First-principles data

Formula  Space group  Case  Theory  Remark  Result
gas-phase protolysis Ir(EtCp)(cod) + HCl → Ir(cod)Cl + EtCpH  -  EtCpH: 1-ethylcyclopentadiene, cod: 1,5-cyclooctadiene  r2SCAN-D4//ωB97X-D3(BJ)  the same calculation in ωB97M-V missed its lab check on activation energies; the saddle lies below the separated products  activation enthalpy at 298 K relative to the separated reactants on the singlet surface 72.2 kJ mol⁻¹
β-Si3N4  P63/m  Al-H pair (Al_Si–H_i), lowest-energy structure taken separately for each charge  DD-r2SCAN  the pair may not be bound; not checked against measurements  relaxation volume for q = -2, EF at the VBM 8.9 Å³; charge-state -2 relaxation volume, Fermi level pinned to the conduction band edge 4.4 Å³; change in formation energy per unit tensile biaxial strain in the (001) plane for charge state -2 with the Fermi level at the valence band maximum -265 meV/%; strain derivative of the defect formation energy for uniaxial stress along [100] (tensile strain positive), charge state -2, EF at the VBM, minimum over defect orientations -133 meV/%; maximum strain derivative of the defect formation energy over orientations, uniaxial tension along [100], charge state -2, Fermi level at the VBM -32 meV/%
α-cristobalite SiO2(101) with 4.9 single silanols per nm²  -  reaction O-TaCl4* + Si2H6 → O-TaHCl3* + SiH2(SiH3)Cl (ligand swap with a co-reactant; following O-H* + TaCl5 → O-TaCl4* + HCl; the grafted Ta is bonded to one O and one OH of the surface), 1.63 nm² cell  r2SCAN+rVV10  -  d(Ta–H) at the TS (bond formed) 1.86 Å; d(Si–Cl) at the TS (bond formed) 2.38 Å; TS bond length of the H–Si bond that is cleaved 1.74 Å; TS bond length of the Ta–Cl bond that is cleaved 2.53 Å; lower bound on ν‡ (imaginary mode, absolute value) 204 1/cm
pristine Cu(111) surface  -  reaction SiH2Cl* → SiH2* + Cl* (further dissociation; following SiH2Cl2 → SiH2Cl* + Cl*; the grafted Si is bonded to three Cu of the surface), slab model with a 0.88 nm² lateral cell  r2SCAN+rVV10  -  QTAIM (Bader) charge of the reacting Cu atom at the transition state 0.14 e; QTAIM (Bader) charge of the reacting Si atom at the transition state 1.56 e; QTAIM (Bader) charge of the reacting Cl atom at the transition state -0.57 e
Si  Fd-3m  interstitial W at the Lomer edge dislocation, Burgers vector 1/2⟨110⟩, line along ⟨110⟩, glide plane (001), core structure: 5/7 ring, one defect per 15.4 Å of line  DFT-r2SCAN  not checked against measurements; the crystal between the cell's cores is strongly sheared  Fermi level above the bulk VBM at which the defect in the bulk changes between charge states +1 and 0 0.12 eV
gaseous HfCl4(thf)  -  thf: tetrahydrofuran  PBE0-D3(BJ)  -  shortest centre–ligand Hf–Cl bond length 2.339 Å; longest Hf-Cl bond length, centre to ligand 2.352 Å; coordination bond length Hf-O, central atom to ligand 2.288 Å; q(Hf) of the central atom, IAO 1.24 e; Bader partial charge on the Hf centre 2.50 e
aqueous reaction of H3PO4 with Si(NHSiH3)2(NH2)–NH2 (a molecular model of silicon nitride) to cleave the Si–N linkage  -  3 additional explicit water molecules, 1 M etchant, associative pathway, not the lowest path found  r2SCAN-D4/SMD//B3LYP-D4  this method missed its lab check; rough, as a constrained structure stands in for a saddle; ωB97M-V's Si-N barriers are far below those from measured etch rates  Gibbs free energy of activation ΔG‡ at 25 °C for the greatest climb from the reactants or any previously reached minimum 28.2 kJ mol⁻¹
amorphous 4:1:1 indium-gallium-zinc oxide  -  O atom (bonded to 2 In, 1 Ga and 1 Zn; 3.37 Å from the defect) at interstitial H (charge -1; as a hydroxyl; nearest metals In at 2.4 Å, Zn at 2.6 Å, In at 2.8 Å, In at 2.8 Å and In at 3.1 Å)  DFT-r2SCAN  such values missed their lab check; a learned potential made the glass; metals trap two of the electrons, and in HSE06 such forms are almost never as stable as charge +1; includes a lasting rearrangement of the glass  ¹⁷O quadrupolar coupling constant C_Q 2.80 MHz; quadrupolar asymmetry 0.62